Calculated properties

Compound	Symmetry	Case	Method	Remark	Result
tetragonal AlSb5Y4	I4/m, No. 87	-	PBEsol	-	electronic DOS in a window of about ±0.2 eV centered on the Fermi energy 0.327 states/eV per atom
hexagonal Ag6GaZn	P-6m2, No. 187	-	r2SCAN+D3(BJ)	doubtful: the k-mesh, or the interpolation on it, may be too coarse	electronic DOS in a window of about ±0.2 eV centered on the Fermi energy 0.283 states/eV per atom
monoclinic HfPd2Si4Zr	Pm, No. 6	-	PBEsol	-	electronic DOS in a window of about ±0.2 eV centered on the Fermi energy 0.371 states/eV per atom
CsCl-type PbTe	-	-	LDA	-	electronic DOS in a window of about ±0.2 eV centered on the Fermi energy 0.641 states/eV per atom; mean Fermi speed 7.053 10⁵ m/s
orthorhombic Ge4HfTi3	Pmmm, No. 47	same cell size and shape as HfTi3Si4	PBEsol	-	electronic DOS in a window of about ±0.2 eV centered on the Fermi energy 0.476 states/eV per atom
PbCd4S5	I4/mmm	-	EV93	-	electronic DOS in a window of about ±0.2 eV centered on the Fermi energy 0.052 states/eV per atom
fcc Ta	-	-	PBEsol	-	electronic DOS in a window of about ±0.2 eV centered on the Fermi energy 1.204 states/eV per atom; mean Fermi speed 5.740 10⁵ m/s; energy relative to the Pm-3n phase 224.7 meV/atom
orthorhombic InSSbTe2	Imm2, No. 44	same cell size and shape as BiSbSTe2	PBEsol	-	electronic DOS in a window of about ±0.2 eV centered on the Fermi energy 0.512 states/eV per atom
tetragonal As3Pd4Sr2	I-4m2, No. 119	-	r2SCAN	-	electronic DOS in a window of about ±0.2 eV centered on the Fermi energy 0.401 states/eV per atom
monoclinic AlIn2P3	C2/m, No. 12	+2.25% (001) biaxial strain	r2SCAN	-	electronic DOS in a window of about ±0.2 eV centered on the Fermi energy 0.306 states/eV per atom; strain energy per atom 6.478 meV/atom; mean in-plane normal stress in the tension-positive convention 2.188 GPa
tetragonal CuPdV2	P4/mmm, No. 123	-	SCAN	-	electronic DOS in a window of about ±0.2 eV centered on the Fermi energy 0.801 states/eV per atom; mean Fermi speed 3.408 10⁵ m/s
orthorhombic As5Ga2In2Y	Immm, No. 71	-	PBEsol	-	electronic DOS in a window of about ±0.2 eV centered on the Fermi energy 0.517 states/eV per atom
SiTe2	I4/mcm	at 1.5 GPa	WC	-	electronic DOS in a window of about ±0.2 eV centered on the Fermi energy 0.490 states/eV per atom
tetragonal GeMn8	I4/mmm, No. 139	-	PBEsol	-	electronic DOS in a window of about ±0.2 eV centered on the Fermi energy 1.214 states/eV per atom
tetragonal Ni2TiZn	P4/mmm, No. 123	-	HSE06	-	electronic DOS in a window of about ±0.2 eV centered on the Fermi energy 0.528 states/eV per atom; mean Fermi speed 4.729 10⁵ m/s; isotropic shear modulus μ (Hill approximation) 47.10 GPa; aggregate Young's modulus Y (VRH) 128.2 GPa; elastic modulus C11 195.5 GPa; elastic modulus C12 148.4 GPa
CsCl-type RhIn	Pm-3m	+1% uniaxial strain along [111]	PBEsol	-	electronic DOS in a window of about ±0.2 eV centered on the Fermi energy 0.611 states/eV per atom; mean Fermi speed 3.803 10⁵ m/s; strain energy per atom 1.066 meV/atom; uniaxial stress (tension positive) 2.124 GPa
hexagonal CdNiSn2U2	P-6m2, No. 187	-	SOGGA11	-	electronic DOS in a window of about ±0.2 eV centered on the Fermi energy 1.631 states/eV per atom; largest atomic spin magnetic moment 0.000 Bohr magnetons
tetragonal BiO2Y2	I4/mmm, No. 139	pressure: 7.5 GPa	LAK	-	electronic DOS in a window of about ±0.2 eV centered on the Fermi energy 0.108 states/eV per atom
orthorhombic As4La5Sb	Immm, No. 71	-	r2SCAN	-	electronic DOS in a window of about ±0.2 eV centered on the Fermi energy 0.051 states/eV per atom
NaInAs	C2/m	+0.5% biaxial strain in the (001) plane	PBEsol	-	electronic DOS in a window of about ±0.2 eV centered on the Fermi energy 0.105 states/eV per atom; strain energy per atom 0.159 meV/atom; mean in-plane normal stress in the tension-positive convention 0.250 GPa
cubic Cd6FNSiSn	F-43m, No. 216	-	HSE06	doubtful	electronic DOS in a window of about ±0.2 eV centered on the Fermi energy 0.268 states/eV per atom
orthorhombic Fe2ReSi3	Cmmm, No. 65	same cell size and shape as MnFe2Si3	LDA	-	electronic DOS in a window of about ±0.2 eV centered on the Fermi energy 0.945 states/eV per atom; largest atomic spin magnetic moment 0.000 Bohr magnetons
monoclinic MoP2	C2/m, No. 12	-	optB86b-vdW	-	electronic DOS in a window of about ±0.2 eV centered on the Fermi energy 0.246 states/eV per atom
NaGaTe2	R-3m	-	LDA	-	electronic DOS in a window of about ±0.2 eV centered on the Fermi energy 0.326 states/eV per atom; mean Fermi speed 4.955 10⁵ m/s